{"formula": "Ca₂F₇K₃", "sg": "I4/mmm, #139", "xc": "r²SCAN+rVV10", "bulk modulus [GPa]": 47}
{"formula": "Nb₅Si₃", "sg": "I4/mcm, #140", "xc": "PBEsol", "density [g/cm³]": 7.20, "energy above competing phases [meV/atom]": -55, "states at Fermi level [per eV per atom]": 0.40, "experiment": "density 7.16 g/cm³"}
{"formula": "C15 Cr₂Hf", "xc": "PBEsol", "shear modulus [GPa]": 72, "Young's modulus [GPa]": 193}
{"formula": "CaP", "sg": "P6̄2m, #189", "xc": "r²SCAN", "formation energy [eV per atom]": -1.28}
{"formula": "Bi₅Hg₂In", "sg": "Cm, #8", "xc": "r²SCAN+rVV10", "formation energy [eV per atom]": 0.10}
{"formula": "ordered Hg₀.₇₅Zn₀.₂₅S", "sg": "P4̄3m, #215", "case": "point defect Cl_S", "xc": "the study of a defect (r²SCAN+rVV10, against HSE06's band edges)", "defect's formation energy in mid-gap, under the growth that favours it [eV]": -0.22}
{"formula": "Ag₁₆InSe₃₂Y₁₅", "sg": "P1, #1", "xc": "HSE06", "formation energy [eV per atom]": -1.36}
{"formula": "Ti2SiC", "sg": "P63/mmc", "case": "dilute Se solute", "xc": "r²SCAN", "heat of solution of Se on C's site [eV]": 1.35, "heat of solution of Se on C's site at saturation [eV]": 3.17, "change of volume by one atom of Se on C's site [Å³]": 14.2}